Simulation summary

r²SCAN on r²SCAN+rVV10 geometries run on hydroxylated monoclinic HfO2(-111) surface (2.3 terminal OH/nm², 2.3 bridging OH/nm²), surface Hf atom (bonded to 6 O, and to Br of the adsorbate; 1.9 Å below the adsorbate-free surface's top heavy atom) beside the adsorbed product of the step O-HfBr3* + H2O → O-HfBr2(OH)* + HBr (earlier: HfBr4 binds at O-H and loses Br as HBr), at a coverage of 0.76/nm² (remark: the product may have lower forms) finished: Bader charge of Hf (ground state) = 2.62 e, Bader charge of Hf (with the core hole, counting its charge) = 2.74 e